Simulation summary

| Compound | Space group | Case | Theory | Remark | Result |
|---|---|---|---|---|---|
| Ir1 Mo1 | P4/mmm, tetragonal | - | r²SCAN+D3(BJ)-ATM | - | density of states N(E) averaged over approximately EF ± 0.2 eV 0.469 states/eV per atom; average Fermi velocity 7.785 10⁵ m/s |
| CrRu5Si4 | P4/mmm | (110) surface, 8.2 Å film | DFT (PBEsol) | not the ground state | density of states N(E) averaged over approximately EF ± 0.2 eV 0.559 states/eV per atom; spin polarization near EF 23.85 %; maximum local spin moment 2.278 μ_B |
| Hf2 In3 Mg1 | P4/mmm, tetragonal | - | DFT (LDA) | - | density of states N(E) averaged over approximately EF ± 0.2 eV 0.494 states/eV per atom |
| B2 OsAl | - | (110) slab, 10.6 Å slab | EV93 | - | density of states N(E) averaged over approximately EF ± 0.2 eV 0.882 states/eV per atom |
| Cu1 Ti3 Zn2 | P4/mmm, tetragonal | - | r²SCAN+D3(BJ) | - | density of states N(E) averaged over approximately EF ± 0.2 eV 1.085 states/eV per atom |
| Co1 Fe5 Mn2 | P-6m2, hexagonal | - | DFT (r2SCAN) | - | density of states N(E) averaged over approximately EF ± 0.2 eV 0.915 states/eV per atom; spin polarization near EF -68.00 % |
| Cr2 Ta1 W1 | Fm-3m, cubic | (110) slab, 6.4 Å slab | DFT (PBEsol) | - | density of states N(E) averaged over approximately EF ± 0.2 eV 1.361 states/eV per atom |
| beta-PtAl | - | (110) slab, 10.8 Å slab | DFT (PBEsol) | - | density of states N(E) averaged over approximately EF ± 0.2 eV 0.365 states/eV per atom |
| Ge1 Ti1 V1 | P4/nmm, tetragonal | (001) slab, 14.0 Å slab | r²SCAN+D3(BJ) | - | density of states N(E) averaged over approximately EF ± 0.2 eV 0.717 states/eV per atom; spin polarization near EF 35.29 %; maximum local spin moment 0.853 μ_B |
| Ca1 Cd1 Pd1 | Pnma, orthorhombic | (010) slab, 8.6 Å slab | optB88-vdW | doubtful | density of states N(E) averaged over approximately EF ± 0.2 eV 0.455 states/eV per atom |
| Ge2 Sc1 Y1 | Pmc2_1, orthorhombic | (010) slab, 11.1 Å slab | HSE12 | - | density of states N(E) averaged over approximately EF ± 0.2 eV 0.416 states/eV per atom |
| Mo1 Pt5 | P-62m, hexagonal | (10-10) slab, 12.4 Å slab | DFT (r2SCAN) | - | density of states N(E) averaged over approximately EF ± 0.2 eV 1.050 states/eV per atom |